{"compound": "NiMnV2O7", "space_group": "C2, no. 5", "method": "DFT (PBEsol)", "mean Ni-site bond distance (CN = 6) [Å]": 2.016}